Calculated properties

Within SevenNet-l3i5 (machine-learned potential), Y$_2$Re$_2$AlSb [Amm2, orthorhombic] is found to have an incompressibility of 127 GPa.